First-principles data

A Nᵢ center in β-Si₃N₄ (total magnetic moment 1 μB for q = -2 and 0 μB for q = -3, metastable configuration at q = -3) was studied in DD-r2SCAN (remark: one charge is never the lowest (negative U); such values missed their lab check), where its vertical optical emission energy, conduction band to defect, charge -2 before capture equals 0.79 eV, its vertical optical ionization energy, electron to the conduction band, initial charge state -3 equals 3.59 eV, its vertical luminescence energy for valence-band hole capture, initial defect charge -3 equals 3.36 eV and its vertical absorption energy for exciting a valence band electron to the defect at charge -2 equals 6.16 eV.
An Al(Si) center in zircon-type HfSiO₄ (total magnetic moment 2 μB for q = +1 and 1 μB for q = 0) was studied in HISS (remark: the same atoms are lower as another defect; such values missed their lab check), where its vertical optical emission energy, conduction band to defect, charge +1 before capture equals 6.01 eV and its vertical absorption energy for exciting a valence band electron to the defect at charge +1 equals 2.20 eV.
A Mg(Hf) center in m-HfO₂ (total magnetic moment 1 μB for q = +1 and 0 μB for q = 0) was studied in HISS (remark: the same atoms are lower as another defect; such values missed their lab check), where its vertical optical emission energy, conduction band to defect, charge +1 before capture equals 3.73 eV.
A Pt(Ga) center in β-Ga₂O₃ (Ga site with 6 O ligands, mean bond length 2.00 Å, net spin moment 0 μB when the charge is +1 and 1 μB when it is 0) was studied in HISS (remark: the host also self-traps holes; such values missed their lab check), where its vertical luminescence energy for valence-band hole capture, initial defect charge 0 equals 2.33 eV.
Li on In's site in bixbyite In2O3 (Ia-3) (on the In site with 6 O neighbours at a mean 2.19 Å, net spin 1 μB at charge +1 and 0 μB at charge 0) was studied in HSE06 (remark: the same atoms are lower as another defect; such energies were too low in their lab check), where its vertical optical emission energy, conduction band to defect, charge +1 before capture equals 0.88 eV and its vertical optical ionization energy, electron to the conduction band, initial charge state 0 equals 2.58 eV.
Va(Ga)-Mn(Ga) in hexagonal GaN (total magnetic moment 2 μB for q = -1 and 3 μB for q = -2) was studied in r2SCAN (remark: the spin is unsure; may be a broken-symmetry spin state; such energies were too low in their lab check), where its vertical optical emission energy, conduction band to defect, charge -1 before capture equals 0.15 eV, its vertical optical ionization energy, electron to the conduction band, initial charge state -2 equals 1.22 eV, its vertical luminescence energy for valence-band hole capture, initial defect charge -2 equals 1.15 eV and its vertical absorption energy for exciting a valence band electron to the defect at charge -1 equals 2.21 eV.
Within HISS, an Os(Zr) center in monoclinic ZrO₂ (P2₁/c, no. 14) (total magnetic moment 0 μB for q = -2 and 1 μB for q = -3, metastable configuration at q = -2) (remark: a lower electronic state was found; one charge is never the lowest (negative U); the host also self-traps holes; such values missed their lab check) is found to have a vertical luminescence energy for valence-band hole capture, initial defect charge -3 of 3.40 eV.
Sb on Ge's site next to a vacancy of Ge in diamond-cubic Ge (Fd-3m) (net spin 2 μB at charge -1 and 1 μB at charge -2) was studied in HSE06 (remark: the spin is unsure; depends on the cell's size; such energies were too low in their lab check), where its vertical optical emission energy, conduction band to defect, charge -1 before capture equals 0.36 eV, its vertical optical ionization energy, electron to the conduction band, initial charge state -2 equals 0.48 eV, its vertical luminescence energy for valence-band hole capture, initial defect charge -2 equals 0.31 eV and its vertical absorption energy for exciting a valence band electron to the defect at charge -1 equals 0.43 eV.
A Hg(C) center in cubic diamond (C) (total magnetic moment 3 μB for q = +1 and 2 μB for q = 0) was studied in HISS (remark: the spin is unsure; such values missed their lab check), where its vertical optical emission energy, conduction band to defect, charge +1 before capture equals 3.82 eV, its vertical optical ionization energy, electron to the conduction band, initial charge state 0 equals 4.14 eV, its vertical luminescence energy for valence-band hole capture, initial defect charge 0 equals 1.88 eV and its vertical absorption energy for exciting a valence band electron to the defect at charge +1 equals 2.19 eV.
Within r2SCAN, a Va(N) center in sinoite (Si₂N₂O) (total magnetic moment 1 μB for q = 0 and 0 μB for q = -1) (remark: the same atoms are lower as another defect; such energies were too low in their lab check) is found to have a vertical optical emission energy, conduction band to defect, charge 0 before capture of 1.33 eV, a vertical optical ionization energy, electron to the conduction band, initial charge state -1 of 3.80 eV, a vertical luminescence energy for valence-band hole capture, initial defect charge -1 of 1.83 eV and a vertical absorption energy for exciting a valence band electron to the defect at charge 0 of 4.30 eV.
Hᵢ-Sb(Si) in zinc-blende SiGe (F4̄3m, no. 216) (chemically ordered alloy, total spin moment of 0 μ_B in the +2 charge state and 1 μ_B in the +1 charge state, with the +1 state in a metastable geometry) was studied in HSE06 (remark: one charge is never the lowest (negative U); the pair isn't bound at some charges; such energies were too low in their lab check), where its vertical optical emission energy, conduction band to defect, charge +2 before capture equals 0.46 eV, its vertical optical ionization energy, electron to the conduction band, initial charge state +1 equals 0.60 eV, its vertical luminescence energy for valence-band hole capture, initial defect charge +1 equals 0.49 eV and its vertical absorption energy for exciting a valence band electron to the defect at charge +2 equals 0.63 eV.
S on O's site in alpha-quartz SiO2 (P3221) (net spin 1 μB at charge +1 and 0 μB at charge 0) was studied in r2SCAN (remark: such energies were too low in their lab check), where its vertical optical emission energy, conduction band to defect, charge +1 before capture equals 4.79 eV and its vertical absorption energy for exciting a valence band electron to the defect at charge +1 equals 1.81 eV.